Simulation summary

| compound | space group | system | method | result |
|---|---|---|---|---|
| Cd3SeSn2Te4 | Cm | - | r2SCAN | mean atomic volume 36.2 Å3/atom |
| Ge2SeTe | Cm | - | HSE06 | theoretical band gap 0.95 eV |
| Ti7P3 (titanium phosphide) | P63mc | - | PET-OMat-S (machine-learned potential) | lowest zone-centre optic mode frequency (negative when imaginary) 110.5 1/cm |
| In7GaSb5As3 | P3m1 | - | r2SCAN | mean atomic volume 32.0 Å3/atom |
| Zr8Co2N (zirconium cobalt nitride) | C2/m | -2.4% strain applied along the [010] axis | SevenNet-0 (machine-learned potential) | mean atomic volume 18.9 Å3/atom |
| NiAs-type TeZr | - | - | r2SCAN | B0 99 GPa |
| GeS4Sc5 | I4/m | - | PBEsol | mean atomic volume 17.7 Å3/atom |
| Zr5Ni2Rh intermetallic | P-4m2 | - | GAM | theoretical band gap 0.00 eV |
| KBiHf2O6 (potassium bismuth hafnium oxide) | R3 | - | MACE-MPA-0 (machine-learned potential) | stiffness matrix element C44 63.74 GPa; ν (Hill average) 0.225; longitudinal wave velocity of the polycrystalline aggregate 4.810 km s⁻¹; transverse acoustic velocity vT in polycrystalline form 2.865 km s⁻¹; Debye temperature (elastic) 388.3 K |
| Hf2NbTe6 | C2/m | - | rVV10 | E_f -0.59 eV/atom |
| Li2TiBr6 (lithium titanium bromide) | P-31m | lattice fixed to that of Li2HfBr6 | MACE-MPA-0+D3(BJ) (machine-learned potential) | B0 13 GPa |
| La4GePTe2 | Imma | Imma order with 46% unlike pairs | PBEsol | mean atomic volume 30.4 Å3/atom |